ScAu₄ in I4/m, (001) face, 4.0 Å thick / HSE06 hybrid DFT / calculated E_g: 0.00 eV
GaSF, neutral S vacancy in a sheet, 48-site supercell / HSE12s (remark: doubtful) / EA: 4.12 eV
Sr₂Ni₂As₂N in C2/m, As-site Ge, 1/8 substitution / PBEsol+DMFT / largest persistent d-electron local moment in the paramagnet: 0.104 μB / largest unscreened (instantaneous) d-shell local moment: 1.081 μB
ScTi₃ in P6₃/mmc, Sc-site Hf, 1/6 substitution / HSEsol / density of states N(E) averaged over approximately E_F ± 0.4 eV: 0.652 states/eV per atom
GdCu₄In in F-43m, neutral In vacancy, 24-site supercell / BEEF-vdW (remark: doubtful) / net μ_spin per cell: 28.69 μB / maximum local spin moment: 6.789 μB
Ag₃Cu₂ in I4/mmm / MEAM (force field) / Voigt–Reuss–Hill shear modulus: 44.20 GPa / Young's modulus E in the Hill approximation: 118.5 GPa / elastic tensor component C11: 195.5 GPa / elastic tensor component C12: 84.20 GPa / elastic tensor component C13: 107.1 GPa / elastic tensor component C33: 135.2 GPa
BaAgCuSb₂, slab cut parallel to the (100) plane, film thickness ~7 Å, plane indexed on the ordered lattice, Li replacing the outermost Cu atoms / HISS / calculated E_g: 0.00 eV
UGa₃ in Pm-3m, Ga-site Pb, 1/24 substitution / rVV10 / density of states N(E) averaged over approximately E_F ± 0.4 eV: 1.026 states/eV per atom / net μ_spin per cell: 0.000 μB / maximum local spin moment: 2.103 μB